Simulation summary

compound, case, theory, remark, net Rh loading per cycle at T = 200 °C [atoms/nm²]
"Rh(111) surface under thermal ALD of Rh with RhF₆, HI and H₂ supplied in turn", "doses: 10 Pa for 2 s then 100 Pa for 10 s then 100 Pa for 10 s, with 5 s purges", a mean-field microkinetic model on rev-vdW-DF2 (worse than guessing on published processes), "this model missed its lab check; saturation is unsure, as dense layers rebuild the surface; no growth of Rh; that may be false, as this functional puts deposition too far uphill; a gap in growth may be false, as a full layer can jam in the model", 0.060